{"formula": "Rh", "sg": "Fm-3m", "case": "S bound to a monovacancy, S adjacent to 8 Rh", "xc": "RPBE on rescaled r²SCAN geometries", "remark": "not checked against measurements", "binding energy of interstitial S to the vacancy (positive if they attract, without zero-point energy) [eV]": 2.35, "binding energy of interstitial S to the vacancy (positive if they attract, with zero-point energy from r2SCAN) [eV]": 2.40}